Sn3RhPO4 in R3 by r2SCAN+rVV10 => net magnetic moment μ 0.00 μB/atom